Sc3GaO in Pm-3m / HSE06 (remark: doubtful: it includes the strain energy of another functional's geometry) / formation energy -1.56 eV atom⁻¹